DFT results

1. Ti6Co5 in Cmmm: r²SCAN intraband plasma frequency 3.41 eV, Fermi velocity v_F (rms) 2.99 ×10⁵ m/s, electrical resistivity times electron MFP 14.1 ×10⁻¹⁶ Ω m², minimum plasma energy ħω_p 3.34 eV, ħω_p (max) 3.46 eV, product of resistivity and electron mean free path along the most favourable axis 13.5 ×10⁻¹⁶ Ω m²